crystal	symmetry	functional	remark	K_0 [GPa]
TiPd5Cu2	I4/mmm	GGA-PBEsol	-	196
CaLa₂Cu₂O₆	I4/mmm, no. 139	MACE-MPA-0 (machine-learned potential)	-	134
VSnSe₄	P1̄, no. 2	rVV10	doubtful: it relaxed to a cell whose proportions differ from the given one's by over 8%	40
Pd₇Cu₂	C2/m, no. 12	PET-OMAD-S (machine-learned potential)	-	181
RbTl₂ClBr₂	Cm, no. 8	GGA-PBEsol	-	19
La2Zn2AsSbO2	P4mm	GGA-PBEsol	-	71
HfRh₆Al₅	Cmmm, no. 65	SevenNet-0 (machine-learned potential)	-	195
ordered In₀.₂₅Ga₀.₂₅Al₀.₅P₀.₅Sb₀.₂₅As₀.₂₅	Cm, no. 8	PET-OMat-S+D3(BJ) (machine-learned potential)	-	64